r²SCAN gives hexagonal WMo₂N₃ in P6̄m2 (remark: doubtful: it includes the strain energy of another functional's geometry) a relative energy vs. P3̄m1 ordering of 2.312 meV/atom. r²SCAN gives rhombohedral Zr₂CN in R3̄m (remark: doubtful: it includes the strain energy of another functional's geometry) a relative energy vs. P3̄m1 ordering of -31.82 meV/atom.